First-principles data

At the DFT (r2SCAN) level, the CsRbSbTl(010) surface [Imm2] (6.2 Å film) shows an electron affinity (EA) of 0.90 eV.
According to DFT (LDA), the Cl2IK(11-20) surface [P63/mmc] (5.0 Å film) has an electron affinity (EA) of 3.78 eV.
According to DFT (r2SCAN), the AgAlCdTe3(010) surface [Cm] (8.9 Å film) has an electron affinity (EA) of 3.59 eV.
According to r2SCAN+D4, the MgTe3Zn2(100) surface [I-4m2] (8.7 Å film) has an electron affinity (EA) of 3.17 eV.
At the HISS level, a (100) film of SrInAlTe4 (about 12 Å thick (on the ordered crystal's own axes), with S for the outermost Te) shows an electron affinity (EA) of 3.84 eV.
At the DFT (LDA) level, the O6PtSrTe(11-20) surface [P312] (5.2 Å film) shows an electron affinity (EA) of 6.26 eV.
At the N12-SX level, a sheet of PS4Sc shows an electron affinity (EA) of 4.04 eV.
According to HSE06+D3, a sheet of I2NbSSe [P-1] (1 layer) has an electron affinity (EA) of 3.47 eV.
At the HSE12 level, the Pb3SeTe2(010) surface [Pmmn] (6.4 Å film) shows an electron affinity (EA) of 3.02 eV.
At the DFT (LDA) level, the O4PtSn(110) surface [I41md] (4.6 Å film) shows an electron affinity (EA) of 6.45 eV.
According to hybrid DFT (HSE06), the AgCl6Cs2Ir(110) surface [Fm-3m] (10.7 Å film) has an electron affinity (EA) of 4.77 eV.
At the hybrid DFT (HSE06) level, the BiK3O4(110) surface [P-1] (7.6 Å film) shows an electron affinity (EA) of 2.45 eV.